bare 2×2 adatom–rest-atom reconstructed (111) face of Si, intact adsorbed aniline, adsorbate coverage of 0.65 per nm² / r²SCAN on r²SCAN+rVV10 geometries (remark: the real surface's full reconstruction is left out) / adsorbate-induced vacuum level shift relative to the adsorbate-free surface -0.34 eV
bare monoclinic ZrO2(-111), reacted SF4 (split into F3S (on O and Zr) and F (on Zr)), coverage 0.75 per nm² / r²SCAN on r²SCAN+rVV10 geometries (remark: other products may be lower) / adsorbate-induced vacuum level shift relative to the adsorbate-free surface 0.23 eV